Q: What does r2SCAN give for an O atom (bonded to 3 In and 1 Zn; 3.29 Å from the defect) at an O vacancy holding one H (charge +1; as H on metal; the missing O was bonded to 2 In and 2 Zn; nearest metals Zn at 1.9 Å, In at 2.2 Å, In at 2.3 Å, Zn at 2.7 Å and In at 3.8 Å) in a-InZnO (In:Zn = 5:1) (remark: not checked against measurements; a learned potential made the glass; without the cell's charged background, about 0.2 eV higher per unit of positive charge; with the core hole its sign may differ)?
A: The initial-state O 1s core-level shift (CLS) from the mean O binding energy in the defect-free film is 0.32 eV and the O 1s binding energy shift without final-state effects, relative to the same atom in the absence of the defect is 0.00 eV.

Q: What does HSE06 on r2SCAN geometries give for the aluminum recoil atom in Al1 Sb1 in F-43m (15.7 eV PKA bonded to 4 Sb, 144-atom supercell, 0 K, recoil along [1 1 0.17], 28° from the direction to a bonded neighbor, impact parameter 0.5 Å relative to the Al atom 4.3 Å ahead, single trajectory) (remark: not checked against measurements)?
A: The trajectory maximum of E_pot − E_pot(perfect crystal) is 13.68 eV.

Q: What does RPBE//rev-vdW-DF2 give for the reaction Ti(N(CH3)2)2Cl2* → Ti(N(CH3)2)2Cl* + Cl* on Si/Ti-terminated Ti5Si3(0001) (remark: this method puts whole depositions too far uphill; the program warned about an electronic state)?
A: The energy change of the surface reaction, each species adsorbed on its own is -1.27 eV.

Q: What does harmonic transition-state theory on optB88-vdW//rev-vdW-DF2 give for H transfer to the surface (SiH3Cl* → SiH2Cl* + H*) on the Si-terminated (112) slab of tetragonal MoSi2 with a preadsorbed Cl layer of 8.1 atoms nm⁻² (surface cell area 1.24 nm²) (remark: the same calculation in rev-vdW-DF2 missed its lab check on clean surfaces' barriers; the layer has a lower arrangement that the search missed; the surface itself rearranges; the layer rearranges into a higher form than its reference, and a lower one may exist; may include a further rebuilding of the surface)?
A: The decadic logarithm of the reactive sticking coefficient at 300 °C in the absence of blocking by the layer is -15.2.

Task: estimate the LAK on r2SCAN geometries result for a Ga atom (bonded to 4 O; 3.78 Å from the defect) at interstitial H (charge -1; as H on metal; nearest metals In at 1.7 Å, Ga at 2.7 Å, In at 2.8 Å, Ga at 2.8 Å and Ga at 3.4 Å) in a-InGaO (In:Ga = 1:1) (remark: such values missed their lab check; a learned potential made the glass; usually not the lowest form at this charge).
Answer: C_Q(⁷¹Ga) 17.6 MHz

Q: What does r2SCAN on r2SCAN+rVV10 geometries give for a free-standing (101) film of 6 cation layers cut from tetragonal (P42/nmc) Hf0.5Zr0.5O2 (indexed on a 3.6 × 3.6 × 5.2 Å cell, Hf and Zr in alternate planes, 1×2 cell, bare) (remark: not checked against measurements; it may have no barrier to the lower form; only metastable)?
A: The surface formation energy (mean of both faces) is 1.2 J m⁻², the energy above the bulk monoclinic (P21/c) polymorph is 407.2 meV per cation and the absolute difference in E_vac between the top and bottom surfaces is 0.04 eV.

Task: estimate the LAK on r2SCAN geometries result for a Zn atom (with a share of the trapped electrons; neighbours O at 1.91, 2.00 and 2.09 Å; nearest metal In at 2.51 Å; 3.61 Å from the defect) at interstitial H (charge -1; as a hydroxyl; nearest metals Zn at 2.5 Å, In at 2.6 Å, In at 2.8 Å, Zn at 2.8 Å and In at 3.5 Å) in a-InZnO (In:Zn = 1:1) (remark: such values missed their lab check; a learned potential made the glass; it may ionize in a larger cell; metals trap two of the electrons, and in HSE06 such forms are almost never as stable as charge +1; includes a lasting rearrangement of the glass).
Answer: ⁶⁷Zn quadrupolar coupling constant C_Q -22.5 MHz and ηQ 0.49

Task: estimate the PBEsol result for cubic rocksalt (B1) GaN with lithium and phosphorus substituting 4.17% and 4.17% of the cations, respectively (stress-free, Ga44Li2P2N48 SQS supercell, one configuration) (remark: not checked against measurements).
Answer: a-axis lattice constant 4.225 Å

Task: estimate the r2SCAN+rVV10 result for the reaction La-O + HCl → La-Cl + H-O of one molecule with one La-O bond in La2O3 in the amorphous state (one scissile bond of 2.33 Å selected for a low-lying transition state, with 5 O around the target La and 3 La around the leaving O, whose other bonds are at 104° and 141° to it) (remark: this method missed its lab check on reaction energies; a learned potential made the glass; other bonds change too; the search is unsure in glasses with a metal; the molecule falls apart with no barrier; the attacked bond doesn't fully break).
Answer: product-state energy with the free molecule plus empty glass as the zero of energy (negative = more stable) -2.91 eV

Q: What does HSE06-D3(BJ)//r2SCAN+rVV10 give for the reaction O-InMe(dmp)* + H2O → O-In(OH)(dmp)* + CH4 (co-reactant's ligand exchange; following O-H* + InMe2(dmp) → O-InMe(dmp)* + CH4; the grafted In is bonded to two OH of the surface; dmp = 3-dimethylaminopropyl) on hydroxylated β-Ga2O3 substrate, (010) face, OH site density 5.8 nm^-2 (terminal) and 5.8 nm^-2 (bridging) (1.37 nm² surface cell) (remark: not checked against measurements)?
A: The adsorption energy before reaction (negative if bound) is -0.75 eV, the energy of the separated products relative to the separated reactants is -0.65 eV, the energy of the separated products relative to the separated reactants, at the best site found is -1.70 eV, the energy of the adsorbed products relative to the separated reactants, before desorption is -0.88 eV and the energy required to desorb the gaseous product is 0.23 eV.

Task: estimate the r2SCAN with half a core hole result for an O atom (of a hydroxyl; neighbours Zn at 1.96 Å (which has 4 O), Zn at 2.00 Å (4 O), Zn at 2.21 Å (4 O); H at 0.979 Å; 0.98 Å from the defect) at interstitial H (charge +1; as a hydroxyl; nearest metals Zn at 2.4 Å, Zn at 2.4 Å, Zn at 2.6 Å, Ga at 2.8 Å and Zn at 2.8 Å) in amorphous In-Ga-Zn-O (In:Ga:Zn = 1:3:6) (spectrum broadened by 1 eV, photon energies calibrated using the experimental ZnO peak) (remark: such values missed their lab check; a learned potential made the glass; includes a lasting rearrangement of the glass).
Answer: E_onset (O K-edge, σ = 0.25 Mb) 534.25 eV, spectral centroid Ec of the oxygen K-edge absorption in the range 528 to 548 eV 540.06 eV, energy position of peak 1 of 2 in the O K-edge X-ray absorption near-edge structure 537.1 eV and photon energy of O K-edge absorption peak 2 of 2 539.2 eV

Q: What does r2SCAN+rVV10 on r2SCAN geometries give for an Ru atom dissolved interstitially in amorphous La2Hf2O7 (charge state +3, EF at midgap, averaged over the lowest-energy site of each cell) (remark: not checked against measurements; a learned potential made the glass; the glass settled further in some cells)?
A: The solution energy with respect to elemental bulk Ru is 3.14 eV and the solution energy with a gas-phase Ru atom as reference is -3.53 eV.

Task: estimate the r2SCAN+rVV10 result for the reaction Zn(C2H5)2(g) → ZnC2H5* + C2H5* (dissociative adsorption; ZnC2H5 goes to the N atom and C2H5 to the Al atom) at two bonded surface atoms (bare Al and bare N) on clean AlN(11-20) surface (1.07 nm² supercell) (remark: the path is probably at a poor site).
Answer: zero-point energy correction to ΔE_rxn (separated reactants → product) -0.01 eV

Task: estimate the RPBE on rescaled rev-vdW-DF2 geometries result for outward diffusion of F at the Al-terminated Al3Ti(110) surface (1.4 F atoms/nm², from its most stable site 2.15 to 5 Å deep to that up to 2.15 Å deep) (remark: not checked against measurements).
Answer: overall activation barrier Ea (not ZPE-corrected) 0.01 eV

Q: What does r2SCAN give for a Zn atom (bonded to 4 O at 1.92 to 2.07 Å) in amorphous In-Ga-Zn oxide (In:Ga:Zn = 1:4:1) (defect-free, quenched sample 6) (remark: such values missed their lab check; a learned potential made the glass)?
A: The ⁶⁷Zn quadrupolar coupling constant C_Q is -20.7 MHz and the ηQ is 0.80.

Q: What does HISS give for O-deficient site (V_O) with added H close to the a-HfO2/a-Al2O3 interface (1.9 Å into the a-Al2O3 from interface 1) (remark: one site in one model; a metastable level in HSE06; the passivant doesn't stay bonded at the defect; the same calculation in HSE06 missed its lab check)?
A: The Fermi level above the amorphous HfO2 VBM at which charge states +3 and +2 have equal formation energy is 5.36 eV and the Fermi level above the amorphous HfO2 VBM at which charge states +2 and +1 have equal formation energy is 1.67 eV.

Q: What does TASK on r2SCAN geometries give for Be-doped SiGe (F-43m, 6.25% of Si sites substituted, 1.5×10²¹ cm⁻³) (long-range-ordered alloy, regularly spaced neutral dopants, constrained to the pristine r2SCAN cell, no SO coupling) (remark: not checked against measurements)?
A: The change in VBM energy due to doping, with the host atom cores as reference is 0.322 eV, the spectral weight retained by the valence band edge is 94 %, the percentage contribution of beryllium to the valence band maximum (VBM) is 3.8 %, the CBM shift upon doping, with host-core alignment is 0.191 eV, the unfolded spectral weight of the conduction band minimum is 98 % and the Be character of the CBM is 0.9 %.

Q: What does r2SCAN+rVV10 give for the reaction Si-O + NH3 → Si-NH2 + H-O of one molecule with one Si-O bond in densified SiO2 glass (at the saddle point for breaking one 1.65 Å bond between the attacked Si (bonded to 4 O) and the leaving O (bonded to 2 Si, bond angle 123°), selected for its low transition state) (remark: the glass is a bond-switching model)?
A: The q_Bader(attacked Si) is 3.23 e, the Bader charge q(O) of the leaving atom is -1.54 e, the partial charge (Bader) on the molecule's N is -1.55 e and the Bader charge on the transferred H atom is 0.61 e.

Task: estimate the r2SCAN+rVV10//rev-vdW-DF2 result for SiH3Cl(ads) → SiH2Cl(ads) + H(ads) on Mo3Si(110) (Si termination, I precoverage 5.9 nm⁻²) (surface cell area 1.35 nm²) (remark: the same calculation in rev-vdW-DF2 missed its lab check on clean surfaces' barriers; the layer rearranges into a higher form than its reference, and a lower one may exist; getting through the layer probably has a higher barrier; it binds differently on the clean surface).
Answer: transition-state destabilisation relative to the clean surface, both energies referenced to the gas (positive = less stable) 1.97 eV

Task: estimate the ωB97M-V/SMD//B3LYP-D4 with no outer waters result for aqueous-phase [Zn(H2PO4)3(H2O)3]− (octahedral, singlet, ligand bound by 2 phosphoryl O and 1 phosphoryl OH, protonated at coordinated phosphoryl O and phosphoryl O ×5; ligand, in any protonation state: phosphate).
Answer: intrinsic atomic orbital (IAO) charge of the Zn atom 1.56 e, average charge of one H2PO4 ligand from intrinsic atomic orbital analysis -0.86 e, mean IAO partial charge on the H₂O ligands 0.01 e and max q_IAO(H) 0.440 e

Q: What does LC-ωPBE-D3(BJ)/SMD//B3LYP-D4 give for the aqueous cleavage of the Si-Si bond of SiH(NH2)2-SiH3 (a cluster model of silicon-rich nitride) by F⁻ (3 added explicit waters, c(etchant) = 1 mol/L, along the associative path) (remark: this method missed its lab check)?
A: The ΔG‡(25 °C, largest rise from reactants or any earlier minimum) is 76.8 kJ/mol and the log10 k (Eyring, per bond, k in s⁻¹, 25 °C, 1 M etchant) is -0.7.

Task: estimate the r2SCAN result for an iron interstitial defect in Hf1 O2 in Pca21 (remark: this charge state isn't settled).
Answer: r_min(Fe–O), charge state q = 0 1.89 Å

Q: What does HSE06 give for S(i) diffusion in theta-Al2O3 in C2/m (path: the lowest for long-range travel along one line, charge -2) (remark: not checked against measurements)?
A: The activation barrier for hopping is 1.73 eV, the migration volume (positive if pressure raises the barrier) is 1.9 Å³, the biaxial strain sensitivity of the activation energy for migration, (001) plane, tension positive is -203 meV/% and the dE_m/dε (uniaxial stress ∥ [100], tensile ε > 0) is -179 meV/%.

Task: estimate the HSE06 on r2SCAN+rVV10 geometries result for La-substituted Pbca ZrO2 (antipolar orthorhombic), La/(all cations) = 6.25%, compensating O vacancy site fraction = 1.56% (lattice-matched to the polar phase's (111) plane under -3% biaxial strain, own minimum-energy orientation, cation disorder from a single Zr30La2O63 SQS) (remark: not checked against measurements).
Answer: HOMO energy relative to the polar Pca2_1 film, anion-aligned 0.01 eV and lowest unoccupied level relative to that of the polar Pca21 film, aligned at the anions -0.27 eV

Q: What does ωB97M-V//ωB97X-D3(BJ) give for the gas-phase formation of SiH3OCH3 and CH3OH from SiH2(OCH3)2 and H2 by protonolysis?
A: The enthalpy of reaction at 298 K is 106.1 kJ/mol, the reaction Gibbs energy ΔrG at 100 °C and 1 bar is 88.8 kJ/mol, the reaction Gibbs energy ΔrG at 200 °C and 1 bar is 83.8 kJ/mol, the reaction Gibbs energy ΔrG at 300 °C and 1 bar is 79.1 kJ/mol and the reaction Gibbs energy ΔrG at 400 °C and 1 bar is 74.5 kJ/mol.

Task: estimate the harmonic transition-state theory on RPBE//rev-vdW-DF2 result for decomposition of adsorbed CH3N(C)CH(O)CHN(C)CH3 to adsorbed CH3N(C)CHCHO and adsorbed CH3NC on the Co(0001) surface.
Answer: lg(k_fwd/s⁻¹) at 200 °C 13.0, lg(k_fwd/s⁻¹) at 300 °C 13.1, lg(k_fwd/s⁻¹) at 400 °C 13.1 and log10 of the backward rate constant in site⁻¹ s⁻¹ at 300 °C and unit coverages 1.6

Task: estimate the DD-RSH-CAM result for Ag on Zn's site in zinc-blende ZnS in F-43m (remark: a charge may not be stable; a lower state may be missing; this method missed its lab check on levels).
Answer: luminescence band width at 300 K for capture of an electron by the defect with charge 0 0.30 eV

Q: What does r2SCAN give for a Zn atom (bonded to 4 O at 1.92 to 2.02 Å) (the higher in coupling of 2 such) in a-GaZnO (Ga:Zn = 1:1) (quenched, defect-free, sample ID 4) (remark: such values missed their lab check; a learned potential made the glass; the sign means little, as η is near 1)?
A: The ⁶⁷Zn quadrupolar coupling constant C_Q is 14.5 MHz and the ηQ is 0.99.

Task: estimate the ωB97X-D3(BJ) result for the transition state of the gas-phase abstraction Si(CH3)3(N(CH3)2) + NH2 → Si(CH3)3(N(CH2)(CH3)) + NH3 (on the doublet surface).
Answer: imaginary frequency magnitude 1050 cm⁻¹, Hirshfeld charge of the first reactant fragment 0.10 e and Nα − Nβ on the first reactant fragment 0.40

Q: What does LDA give for a 3-layer stack of α-In2Se3-type Ga2Se3 (fourfold side down) in AbBcA BaAcB AbBcA stacking (sites lettered from the bottom, anions in capitals) (remark: not checked against measurements)?
A: The lattice constant a (taken from the isolated layer and kept fixed) is 3.736 Å.

Q: What does transition-state theory on HSE06-D3(BJ)//r2SCAN+rVV10 give for the reaction GaCl3(g) → GaCl2* + Cl* (dissociative adsorption) at the two atoms of one dimer (bare As and bare As) on clean c(4×4)β-reconstructed AlAs(001) surface (the dimer sits at the centre of its block, 1.28 nm² lateral cell) (remark: r2SCAN+rVV10 missed its lab check on barriers)?
A: The log_10 r for barrier crossing from the gas phase (r in s⁻¹ per unoccupied site, p = 1 Torr, T = 400 °C) is -2.2, the log_10 r for barrier crossing from the gas phase (r in s⁻¹ per unoccupied site, p = 1 Torr, T = 550 °C) is -1.4, the log_10 r for barrier crossing from the gas phase (r in s⁻¹ per unoccupied site, p = 1 Torr, T = 700 °C) is -0.8, the decadic logarithm of the unimolecular rate constant (s⁻¹) for reaction of the adsorbed complex at 400 °C is 0.9, the decadic logarithm of the unimolecular rate constant (s⁻¹) for reaction of the adsorbed complex at 550 °C is 3.1 and the decadic logarithm of the unimolecular rate constant (s⁻¹) for reaction of the adsorbed complex at 700 °C is 4.6.

Task: estimate the PBEsol on r2SCAN geometries result for cadmium replacing aluminum in Al2 Cu1 in I4/mcm (remark: not checked against measurements).
Answer: solution energy of Cd relative to bulk Cd and bulk Al 0.69 eV